| formula | system | functional | remark | ¹⁷O NMR quadrupolar coupling parameter C_Q [MHz] |
|---|---|---|---|---|
| amorphous InGaZnO4 of low density (4.75 g/cm³) | O atom (bonded to 2 In and 1 Ga at 1.82 to 2.18 Å), defect-free, quenched sample 1 | r2SCAN with semicore states | such values missed their lab check; a learned potential made the glass | 4.37 |